Simulation summary

Calculations on 2H-phase WS₂ (P63/mmc) with 4.17% Fe-for-W substitution (dopant concentration 7.7×10²⁰ cm⁻³) (layered bulk, ordered neutral dopant array, undoped-host r2SCAN+rVV10 cell, -6m2 site, no SOC) with TASK on r2SCAN+rVV10 geometries (remark: not checked against measurements; another form is close in energy, and other methods may prefer it; the valence band edge is ill-defined) yield a calculated mean energy of the second-lowest majority-spin impurity band in the gap above the valence band edge of 0.74 eV, a calculated second-lowest majority-spin in-gap impurity band bottom above the VBM of 0.61 eV, a calculated top of the second-lowest majority-spin impurity band in the gap above the valence band edge of 0.79 eV, an electron occupancy of the next-to-lowest majority-spin impurity band in the gap of 0.0 %, a Fe site projection of the second-lowest spin-majority in-gap defect band of 5 % and a projected weight on the iron dopant's neighbours of the second-lowest majority-spin impurity band in the band gap of 13 %.

With TASK on r2SCAN geometries, we obtain for the 3C polytype of SiC (F-43m) with zinc substituting for 3.12% of the carbon at a dopant density of 1.5×10²¹ cm⁻³ (neutral dopants on a regular lattice, r2SCAN cell of the dopant-free crystal, SOC off) (remark: not checked against measurements; the valence band edge is ill-defined) a calculated mean energy of the second-lowest majority-spin impurity band in the gap above the valence band edge of 1.34 eV, a calculated second-lowest majority-spin in-gap impurity band bottom above the VBM of 1.21 eV, a calculated top of the second-lowest majority-spin impurity band in the gap above the valence band edge of 1.55 eV, an electron occupancy of the next-to-lowest majority-spin impurity band in the gap of 100 %, a Zn site projection of the second-lowest spin-majority in-gap defect band of 28 % and a projected weight on the zinc dopant's neighbours of the second-lowest majority-spin impurity band in the band gap of 27 %.

With LAK on r2SCAN geometries, we obtain for heavily manganese-doped ZnO (P63mc, 6.25% of the zinc replaced, 2.6×10²¹ dopant atoms/cm³) (neutral dopants on a regular lattice, r2SCAN cell of the dopant-free crystal, SOC off) (remark: not checked against measurements; the valence band edge is ill-defined) a calculated mean energy of the second-lowest majority-spin impurity band in the gap above the valence band edge of 0.87 eV, a calculated second-lowest majority-spin in-gap impurity band bottom above the VBM of 0.58 eV, a calculated top of the second-lowest majority-spin impurity band in the gap above the valence band edge of 1.12 eV, an electron occupancy of the next-to-lowest majority-spin impurity band in the gap of 100 %, a Mn site projection of the second-lowest spin-majority in-gap defect band of 68 % and a projected weight on the manganese dopant's neighbours of the second-lowest majority-spin impurity band in the band gap of 23 %.